DFT results

crystal	space group	system	functional	result
Tl₅ScS₄	C2/m	freestanding sheet, layer number N = 1	HSE06	IP 4.65 eV
Ni₆MgGe₆	P6/mmm	-	r2SCAN	heat of formation -0.21 eV atom⁻¹